Computed values

V2FeC2 (Cmc21) / r2SCAN / density of states within about 0.2 eV of the Fermi level 0.595 states/eV per atom / spin polarisation near the Fermi level -12.86 % / largest spin moment on one atom 2.108 μB
Li8ZrSnO8 (Amm2) / mBJ / mean electron mass 0.89 electron masses
HgMnSeTe (P3m1) / PBEsol / energy of formation -0.06 eV per atom
Fr2AgCl6 (Fm-3m), at 1.5 GPa / PBEsol / density of states within about 0.2 eV of the Fermi level 0.393 states/eV per atom
In2B4PSb5 (P3m1), -0.75% (0001) biaxial strain / r2SCAN+rVV10 / density of states within about 0.4 eV of the Fermi level 0.303 states/eV per atom / mean in-plane stress, positive in tension -0.054 GPa
NiCo6Ag (P4/mmm) / HSE06 / computed band gap 0.00 eV
MnGa2Al6 (P-62c) / PET-OMat-S (machine-learned potential) (remark: doubtful: it relaxed to a cell whose proportions differ from the given one's by over 8%) / bulk modulus 70 GPa
Y2Hf3ScRh6 (I4mm) / r2SCAN / density 10.53 g/cm³ / mean distance to the nearest neighbour 2.793 Å / lattice constant a 4.580 Å / lattice constant c 20.68 Å / mean distance from the Sc site to its 8 nearest neighbours 2.790 Å